DFT results

amorphous SiO2 with 4.1 OH per nm², etch step (*O)3Si(OH) + HF(g) + NH3(g) → (*O)2SiF(OH) + *OH + NH3(g) (HF breaking the Si-O back bond, with NH3 as the proton's relay), at a site where one Si atom starts bonded to O at 1.60, O at 1.63, O at 1.64, O at 1.64 Å, 1.45 nm² cell by RPBE//r2SCAN+rVV10 (remark: r2SCAN+rVV10 missed its lab check on barriers; a higher saddle may lie on the way; one patch of a glass that a learned potential made; one site of one small amorphous model; the saddle covers only a later part of the step; the surface is metastable, as it has a lower form) → ΔE‡ relative to the adsorbed state 0.99 eV, apparent activation barrier relative to the separated reactants -0.21 eV
amorphous phase of HfO$_2$, reaction Hf-O + CH3OH → Hf-OCH3 + H-O of one molecule with one Hf-O bond, one reaction site selected for a low transition state, bond length 2.4 Å, 6 O on the attacked Hf, 4 Hf on the leaving O, angles to that bond at O of 88°, 122° and 132° by transition-state theory on r2SCAN+rVV10 (remark: not checked against measurements; a learned potential made the glass; other bonds change too; may be several orders of magnitude too high; the search is unsure in glasses with a metal; the attacked bond doesn't fully break; no tunnelling or back reaction) → log10(k/s⁻¹) at 25 °C, with the molecule already next to the bond -0.8, decadic logarithm of the rate in s⁻¹, normalised per bond, with the dissolved molecules in equilibrium with 1 bar of gas at 25 °C -9.3
B at the Σ3 (111)[1-10] symmetric tilt grain boundary in fcc Ir, one solute atom per 0.77 nm² by RPBE (remark: only its sign in r2SCAN was checked against measurements) → Rice-Wang ΔW$_{sep}$ per solute, most favorable free-surface site on either side of the fracture (< 0 embrittling) -1.12 eV
amorphous InGaZnO4 of low density (4.75 g/cm³), O atom (bonded to 3 In and 1 Zn at 2.08 to 2.27 Å), defect-free, quenched sample 3 by HSE06 on r2SCAN geometries (remark: such values missed their lab check; a learned potential made the glass) → ¹⁷O quadrupole coupling C_Q (eQV_zz/h) 2.03 MHz
wurtzite Al0.75Sc0.25N with Lu on 8.33% of the cation sites, stress-free, one quasi-random Al32Sc12Lu4N48 cell by r2SCAN+rVV10 → v$_L$ along c at constant D 8.13 km/s
the (20-25) twin boundary in WC-type MoP by PBEsol (remark: not checked against measurements; a lower structure may exist; may depend on the cell's size) → work of separation 3.82 J m-2
the reaction Ru(acac)2(CO)2(g) + 4 [AlH(CH3)2]2(g) → RuAl6(s) + 2 Al(acac)(CH3)2(g) + 2 CO(g) + 4 H2(g) + 12 CH3(g), acac: acetylacetonate by r2SCAN+rVV10//rev-vdW-DF2 (remark: this method missed its lab check, putting depositions too far uphill) → E$_{elec}$(products) − E$_{elec}$(reactants) 17.78 eV, reaction Gibbs energy at 200 °C with all gaseous species at partial pressures of 1 bar 6.71 eV, reaction Gibbs energy at 300 °C with all gaseous species at partial pressures of 1 bar 4.70 eV, reaction Gibbs energy at 400 °C with all gaseous species at partial pressures of 1 bar 2.71 eV
bare W(110), reaction HfCp2Me2 → Hf(C5H5)2Me* + Me* (HfCp2Me2 = bis(cyclopentadienyl)dimethylhafnium) at a full inhibitor layer of bis(dimethylamino)dimethylsilane (bound by SiMe2(NMe2)2 → SiC4H12N* + C2H6N*; 1.3 per nm²), 1.48 nm² cell by rev-vdW-DF2//r2SCAN+rVV10 (remark: not checked against measurements; the inhibitors move aside, over an unknown barrier) → final-state energy with products adsorbed, relative to reactants at infinite separation 0.95 eV
NbAs (space group #109), freestanding 0.59-nm-thick (001)-oriented thin film, 4 atomic layers thick, inequivalent surfaces, Nb-terminated top covered by an ordered nitrogen overlayer at 8.3 atoms nm⁻², T = 300 K, current ∥ the more conductive in-plane ⟨100⟩ axis by r²SCAN (remark: not checked against measurements) → conductance per unit width in the ballistic limit 6.07 G₀/nm, specific ballistic conductance G$_b$/A 0.798 ×10¹⁵ S/m², (G$_{bal}$/A)/(G$_{bal}$/A)_bulk 15.8, bulk-normalized conductivity (CRTA, same τ as bulk) 11.8
WSi2 (space group I4/mmm), C11b structure, under a constant hydrostatic tension of 2 GPa, in tension along [001], other stresses relaxed, stress and strain counted from the hydrostatic state by RPBE → true stress σ at a tensile strain of 1% 4.52 GPa, true stress σ at a tensile strain of 2.5% 10.5 GPa, true stress σ at a tensile strain of 5% 18.4 GPa, true stress σ at a tensile strain of 7.5% 24.4 GPa
hydroxylated (-111) surface of monoclinic ZrO$_2$, with 4.5 bridging OH groups per nm², reaction O-H* + Ru(EtCp)2 → O-Ru(EtCp)* + EtCpH (Ru(EtCp)2 = bis(ethylcyclopentadienyl)ruthenium) at a full inhibitor layer of acetylacetone (enol) (bound by Hacac + OH* → C5H7O2* + H2O; 3.0 per nm²), less one molecule per cell,, 1.33 nm² of surface per supercell by ωB97M-V//r2SCAN+rVV10 (remark: not checked against measurements; the reference layer relaxed to a lower form) → final-state energy with products adsorbed, relative to reactants at infinite separation 1.18 eV, reaction energy including product desorption, relative to the separated reactants 1.27 eV
reaction Ir(Cp)* + H* → Ir* + CpH* on Si-terminated IrSi(011) (axes b < a < c) by RPBE//rev-vdW-DF2 (remark: this method puts whole depositions too far uphill) → energy of reaction with all species adsorbed separately 1.42 eV